Computed values

At the r²SCAN level, ZnCdMgSe2S [No. 5] shows a conduction-band effective mass of 0.17 m_e. According to r²SCAN, Mg4CaSrO6 [No. 12] has a conduction-band effective mass of 0.43 m_e.